DFT results

[RPBE + harmonic transition-state theory on rescaled rev-vdW-DF2 geometries and vibrations] S in-diffusion at the ferromagnetic Co(0001) surface, S coverage 2.1 nm⁻², inward, lowest-energy surface site → lowest-energy site at 2.15–4.3 Å depth (remark: not checked against measurements; the saddle leads to a state with a displaced host atom): common logarithm of the first-order rate constant (s⁻¹) at 200 °C = -34.5, common logarithm of the first-order rate constant (s⁻¹) at 300 °C = -26.2, common logarithm of the first-order rate constant (s⁻¹) at 400 °C = -20.5
[r2SCAN+rVV10 + harmonic transition-state theory on rescaled rev-vdW-DF2 geometries and vibrations] N diffusion into the Ru(10-11) surface, nitrogen coverage 1.5 nm⁻², from the most favorable site on the surface to the most favorable one at most 2.15 Å beneath it (remark: the same calculation in rev-vdW-DF2 missed its lab check): common logarithm of the first-order rate constant (s⁻¹) at 200 °C = -12.6, common logarithm of the first-order rate constant (s⁻¹) at 300 °C = -8.2, common logarithm of the first-order rate constant (s⁻¹) at 400 °C = -5.1
[transition-state theory on r2SCAN+rVV10] GeSe2 (amorphous), reaction Ge-Se + HF → Ge-F + H-Se of one molecule with one Ge-Se bond, scission of a representative 2.41 Å bond, with 4 Se around the attacked germanium and 2 Ge subtending 103° at the leaving selenium (remark: not checked against measurements; a learned potential made the glass; may be several orders of magnitude too high; rough, as the saddle's unstable mode wasn't resolved; a higher saddle may lie on the way; no tunnelling or back reaction): log10 of the first-order rate constant in s⁻¹ at 25 °C for a molecule adjacent to the bond = -7.9
[transition-state theory on r2SCAN+rVV10] amorphous Zn2SiO4, reaction Si-O + H2 → Si-H + H-O of one molecule with one Si-O bond, at one 1.61 Å bond picked as typical, with the attacked Si bonded to 4 O, and the leaving O to 1 Si and 2 Zn at angles of 118° and 148° to the bond (remark: not checked against measurements; a learned potential made the glass; other bonds change too; may be several orders of magnitude too high; the search is unsure in glasses with a metal; reducing the cations instead may be far more favourable; the highest of 2 saddles; rough, as the saddle's unstable mode wasn't resolved; the attacked bond doesn't fully break; a higher saddle may lie on the way; no tunnelling or back reaction): log10 of the first-order rate constant in s⁻¹ at 25 °C for a molecule adjacent to the bond = -22.9, log10 of the reaction rate per bond in s⁻¹ at 25 °C, in equilibrium with the gas at 1 bar = -27.3
[transition-state theory on r2SCAN+rVV10] amorphous GeSe, reaction Ge-Se + HF → Ge-F + H-Se of one molecule with one Ge-Se bond, at one 2.37 Å bond picked for a low transition state, with the attacked Ge bonded to 2 Se and 2 Ge, and the leaving Se to 2 Ge at an angle of 113° to the bond (remark: not checked against measurements; a learned potential made the glass; other bonds change too; may be several orders of magnitude too high; the highest of 2 saddles; the attacked bond doesn't fully break; no tunnelling or back reaction): log10 of the first-order rate constant in s⁻¹ at 25 °C for a molecule adjacent to the bond = 4.3, log10 of the reaction rate per bond in s⁻¹ at 25 °C, in equilibrium with the gas at 1 bar = 3.4
[rev-vdW-DF2 + harmonic transition-state theory] outward diffusion of H at the Al-terminated Al3Ta(110) surface, 1.4 H atoms/nm², from its most stable site 2.15 to 5 Å deep to that up to 2.15 Å deep, no tunneling (remark: not checked against measurements): common logarithm of the first-order rate constant (s⁻¹) at 200 °C = 9.3, common logarithm of the first-order rate constant (s⁻¹) at 300 °C = 9.9, common logarithm of the first-order rate constant (s⁻¹) at 400 °C = 10.4
[r2SCAN+rVV10 + harmonic transition-state theory on rescaled rev-vdW-DF2 geometries and vibrations] F diffusion into the Mo(100) surface, weakest-bound atom of a 10.1 atoms/nm² F adlayer (8 per supercell), from its preferred adsorption site to its preferred subsurface site in the top 2.15 Å, others still adsorbed (remark: not checked against measurements; a lower route may have been missed; the saddle leads to a state with another adatom moved): common logarithm of the first-order rate constant (s⁻¹) at 200 °C = -34.6, common logarithm of the first-order rate constant (s⁻¹) at 300 °C = -26.4, common logarithm of the first-order rate constant (s⁻¹) at 400 °C = -20.6
[transition-state theory on r2SCAN+rVV10] LaAlO3 (amorphous), reaction Al-O + H2O → Al-OH + H-O of one molecule with one Al-O bond, for one 1.71 Å Al–O bond chosen for a low-energy transition state, attacked Al bonded to 4 O, leaving O bonded to 1 Al and 2 La at 128° and 130° to that bond (remark: not checked against measurements; a learned potential made the glass; other bonds change too; the search is unsure in glasses with a metal; includes the molecule's move from another atom, where it may react more easily; rough, as the saddle's unstable mode wasn't resolved; the attacked bond doesn't fully break; no tunnelling or back reaction): log10 of the first-order rate constant in s⁻¹ at 400 °C for a molecule adjacent to the bond = 10.8, log10 of the first-order rate constant in s⁻¹ at 900 °C for a molecule adjacent to the bond = 11.7
[BEEF-vdW + harmonic transition-state theory on rescaled rev-vdW-DF2 geometries and vibrations] inward diffusion of C at the Al-terminated Al3Ti(110) surface, 1.4 C atoms/nm², from its most stable site up to 2.15 Å deep to that 2.15 to 5 Å deep (remark: not checked against measurements; a whole plane shifted sideways, so it may depend on the slab's size): common logarithm of the first-order rate constant (s⁻¹) at 200 °C = -9.1, common logarithm of the first-order rate constant (s⁻¹) at 300 °C = -5.2, common logarithm of the first-order rate constant (s⁻¹) at 400 °C = -2.5
[transition-state theory on r2SCAN+rVV10] ZrO2 (amorphous), reaction Zr-O + H2S → Zr-SH + H-O of one molecule with one Zr-O bond, one typical bond, r = 2.18 Å, θ(Zr–O–Zr) = 102°/103° to it, nearest neighbors of attacked Zr: 7 O, of leaving O: 3 Zr (remark: not checked against measurements; a learned potential made the glass; other bonds change too; may be several orders of magnitude too high; the search is unsure in glasses with a metal; the attacked bond doesn't fully break; a higher saddle may lie on the way; no tunnelling or back reaction): log10 of the first-order rate constant in s⁻¹ at 25 °C for a molecule adjacent to the bond = 5.4, log10 of the reaction rate per bond in s⁻¹ at 25 °C, in equilibrium with the gas at 1 bar = -65.0
[RPBE + harmonic transition-state theory on rescaled rev-vdW-DF2 geometries and vibrations] migration of atomic hydrogen into the Al-terminated (001) face of θ-phase CuAl2, H coverage 1.4 atoms/nm², from the most stable subsurface site up to 2.15 Å deep to the most stable site at 2.15–5 Å depth, tunneling neglected (remark: not checked against measurements): common logarithm of the first-order rate constant (s⁻¹) at 200 °C = 10.7, common logarithm of the first-order rate constant (s⁻¹) at 300 °C = 11.2, common logarithm of the first-order rate constant (s⁻¹) at 400 °C = 11.5
[r2SCAN+rVV10 + harmonic transition-state theory on rescaled rev-vdW-DF2 geometries and vibrations] near-surface F diffusion into the Si-terminated PtSi(011) slab, with b < a < c, F loading of 1.3 atoms/nm², from the most stable site in the first 2.37 Å beneath the surface to the most stable site 2.37–4.73 Å beneath it (remark: not checked against measurements): common logarithm of the first-order rate constant (s⁻¹) at 200 °C = -9.4, common logarithm of the first-order rate constant (s⁻¹) at 300 °C = -5.6, common logarithm of the first-order rate constant (s⁻¹) at 400 °C = -2.8
[transition-state theory on r2SCAN+rVV10] Si32C16O48H32 model of organosilicate glass (SiCOH) in which one bridge in four is CH2, reaction Si-C + H2S → Si-SH + H-C of one molecule with one Si-C bond, scission of a representative 1.84 Å bond, with 3 O and 1 C around the attacked silicon and 2 H and 2 Si around the leaving carbon, whose other bonds lie 110°, 110° and 110° from it (remark: not checked against measurements; the glass is a bond-switching model; other bonds change too; may be several orders of magnitude too high; no tunnelling or back reaction): log10 of the first-order rate constant in s⁻¹ at 25 °C for a molecule adjacent to the bond = -40.4, log10 of the reaction rate per bond in s⁻¹ at 25 °C, in equilibrium with the gas at 1 bar = -40.5
[rev-vdW-DF2 + harmonic transition-state theory] inward diffusion of S at the Rh(100) surface, 1.7 S atoms/nm², from its most stable site on the surface to that 2.15 to 4.3 Å deep (remark: not checked against measurements; the saddle leads to a state with a displaced host atom): common logarithm of the first-order rate constant (s⁻¹) at 200 °C = -38.8, common logarithm of the first-order rate constant (s⁻¹) at 300 °C = -29.8, common logarithm of the first-order rate constant (s⁻¹) at 400 °C = -23.5
[rev-vdW-DF2 + harmonic transition-state theory] inward diffusion of P at the TiN(100) surface, P coverage 1.4 nm⁻², inward, lowest-energy surface site → lowest-energy site at 2.15–4.3 Å depth (remark: not checked against measurements; the saddle leads to a state with a displaced host atom): common logarithm of the first-order rate constant (s⁻¹) at 200 °C = -87.7, common logarithm of the first-order rate constant (s⁻¹) at 300 °C = -70.3, common logarithm of the first-order rate constant (s⁻¹) at 400 °C = -58.1
[rev-vdW-DF2 + harmonic transition-state theory] outward N diffusion at the Al-terminated (110) surface of γ-TiAl, indices of the four-atom cell, 1.5 N atoms/nm², from its most stable site up to 2.15 Å deep to that on the surface (remark: not checked against measurements): common logarithm of the first-order rate constant (s⁻¹) at 200 °C = -7.2, common logarithm of the first-order rate constant (s⁻¹) at 300 °C = -3.7, common logarithm of the first-order rate constant (s⁻¹) at 400 °C = -1.2
[BEEF-vdW + harmonic transition-state theory on rescaled rev-vdW-DF2 geometries and vibrations] near-surface N diffusion into the Sc-terminated ScSi(010) slab, setting with b > a > c, 1.7 N per nm², inward path from the most stable surface site to the most stable site up to 2.15 Å deep (remark: not checked against measurements; run without spin, though it may be magnetic): common logarithm of the first-order rate constant (s⁻¹) at 200 °C = -5.5, common logarithm of the first-order rate constant (s⁻¹) at 300 °C = -2.3, common logarithm of the first-order rate constant (s⁻¹) at 400 °C = -0.1
[transition-state theory on r2SCAN+rVV10] amorphous GeO2, reaction Ge-O + HBr → Ge-Br + H-O of one molecule with one Ge-O bond, at one 1.74 Å bond picked for a low product, with the attacked Ge bonded to 4 O, and the leaving O to 2 Ge at an angle of 136° to the bond (remark: not checked against measurements; a learned potential made the glass; may be several orders of magnitude too high; the attacked bond doesn't fully break; no tunnelling or back reaction): log10 of the first-order rate constant in s⁻¹ at 25 °C for a molecule adjacent to the bond = 3.5, log10 of the reaction rate per bond in s⁻¹ at 25 °C, in equilibrium with the gas at 1 bar = 3.2
[BEEF-vdW + harmonic transition-state theory on rescaled rev-vdW-DF2 geometries and vibrations] inward diffusion of S at the ferromagnetic Ni(100) surface, 1.8 S atoms/nm², from its most stable site on the surface to that 2.15 to 4.3 Å deep (remark: not checked against measurements; rough, as the saddle is mainly a motion of other atoms; the saddle leads to a state with a displaced host atom): common logarithm of the first-order rate constant (s⁻¹) at 200 °C = -29.8, common logarithm of the first-order rate constant (s⁻¹) at 300 °C = -22.4, common logarithm of the first-order rate constant (s⁻¹) at 400 °C = -17.2
[transition-state theory on r2SCAN+rVV10] normal-density amorphous SiO2 generated by bond switching, reaction Si-O + HCl → Si-Cl + H-O of one molecule with one Si-O bond, scission of a representative 1.61 Å bond, with 4 O around the attacked silicon and 2 Si subtending 146° at the leaving oxygen (remark: not checked against measurements; the glass is a bond-switching model; may be several orders of magnitude too high; the attacked bond doesn't fully break; no tunnelling or back reaction): log10 of the first-order rate constant in s⁻¹ at 25 °C for a molecule adjacent to the bond = -6.2, log10 of the reaction rate per bond in s⁻¹ at 25 °C, in equilibrium with the gas at 1 bar = -26.3